r2SCAN predicts that Cu substituting for Si at the coincidence interface of tetragonal WSi2(110) with Si-terminated 3C-SiC(111) (one solute atom per 0.71 nm², matched at 4:9 surface cells, rotated by 0.2°, SiC strained by -1.7% and -2.5%) (remark: not checked against measurements; an idealized interface, with no sites tried inside the SiC) has an E_seg,FS (substitutional site in bulk WSi2, solute on the WSi2 fracture surface, negative if favourable) of -0.43 eV.